* TaVO4 [#113]: LDA net magnetization 0.33 μ_B/atom
* NaFeBO3 [C2/c]: r²SCAN net magnetization 0.00 μ_B/atom
* MnP-type FeAs, under biaxial strain of -1.5% in the (100) plane: PBE net magnetization 0.00 μ_B/atom
* Sr2ScReO6 [#225], under biaxial strain of +2.25% in the (001) plane: r²SCAN (remark: doubtful) net magnetization 0.20 μ_B/atom